First-principles data

crystal	symmetry	method	result	measured
FeAs2	Pnnm	DFT (r2SCAN)	density ρ 7.59 g/cm^3; energy above the lowest-energy combination of other phases -43 meV per atom; E$_{coh}$ 3.60 eV atom⁻¹	density = 7.4 g/cm³ (loellingite)
Cs2YbMgF6	Fm-3m	DFT (PBE)	density ρ 5.48 g/cm^3; energy above the lowest-energy combination of other phases 9 meV per atom; E$_{coh}$ 4.40 eV atom⁻¹	-
GdFe3B2	P6/mmm	DFT (r2SCAN)	density ρ 8.26 g/cm^3; E$_{coh}$ 5.27 eV atom⁻¹; DOS at E$_{F}$ 0.49 per eV per atom	-
Na$_{2}$MnCl$_{6}$ (sodium manganese chloride)	P4$_{2}$/mnm, no. 136	DFT (PBE)	density ρ 2.25 g/cm^3; energy above the lowest-energy combination of other phases 16 meV per atom; E$_{coh}$ 2.92 eV atom⁻¹	-